## WSc$_2$O$_6$ in P4$_2$/mnm, #136
r2SCAN+U results
cell volume per atom: 11.7 Å3/atom